Simulation summary

Calculations on AlCo (Pm-3m) (pure shear stress on the (112) plane in the [-1-11] direction) with r²SCAN yield a minimum eigenvalue of the acoustic tensor at 21% shear strain of 21.2 GPa.